YScInN3 (P3m1) / r2SCAN meta-GGA / calculated VBM–CBM gap: 1.59 eV
TiMo (Cmmm, no. 65), uniaxially strained by -2.4% along [010] / optB88-vdW / volume per atom: 15.7 Å³ per atom
w-boron nitride (P6₃mc, no. 186), (112̄0) biaxial strain, ε = -0.8% / PET-OMAD-S (machine-learned potential) / strain energy per atom: 2.356 meV/atom / avg. in-plane stress (+ = tension): -8.124 GPa
Y2ScBiO6 (R3) / DFT-LDA / me*: 3.95 m₀
GdHgCd (P6₃/mmc, no. 194) / DFT (PBE) / volumetric mass density: 10.38 g/cc / average distance from each atom to its closest neighbor: 3.038 Å / unit-cell parameter a: 4.978 Å / c-axis length: 7.012 Å / average Cd-site bond length (3 nearest neighbors): 2.874 Å
indium monotelluride (InTe) (P6₃/mmc, no. 194), +1.5% [112̄0] uniaxial strain, lateral dimensions fixed / PBE+D3(BJ) / average distance from each atom to its closest neighbor: 2.829 Å / minimum first-shell distance around Te: 2.864 Å / longest Te–neighbour distance in the first coordination sphere: 2.870 Å
TaW₂Si₆ (C2/m, no. 12) / r2SCAN meta-GGA / enthalpy of formation: -0.33 eV atom⁻¹
Cd₂InGaO₅ (P6₃/mmc, no. 194) / DFT (PBE) / unit-cell parameter a: 3.482 Å / c-axis length: 24.25 Å / volumetric mass density: 6.382 g/cc / average distance from each atom to its closest neighbor: 2.106 Å / minimum first-shell distance around O: 1.959 Å / longest O–neighbour distance in the first coordination sphere: 2.262 Å